We ran r²SCAN on intermetallic Ag₄IrCu (I422, no. 97) and found that its (ρλ)_c is 19.05 10⁻¹⁶ Ω m².